Calculated properties

When the recoil ejection of Ga(OH2) from the surface of amorphous InGaZnO₄ slab, bare before 12.0 HCl per nm² were added (kick along the outward normal to the group Ga(OH2) as a whole, which has 4 Ga-O bonds to the surface and whose Ga lies 6.90 Å below the highest atom, 1.16 nm² cell at 0 K, one trajectory after a recoil of 20.41 eV, the departing fragment being the kicked atoms with any ligands that hung on them, less any that have broken away) is calculated with r2SCAN molecular dynamics (remark: may be off, as the trajectory didn't conserve energy well; a learned potential made the glass), the restoring force acting on the outgoing fragment, t = 194.66 fs is 0.59 eV/Å, the restoring force acting on the outgoing fragment, t = 209.63 fs is 2.85 eV/Å, the restoring force acting on the outgoing fragment, t = 227.03 fs is -0.08 eV/Å, the restoring force acting on the outgoing fragment, t = 244.05 fs is 1.09 eV/Å and the restoring force acting on the outgoing fragment, t = 261.06 fs is 1.68 eV/Å.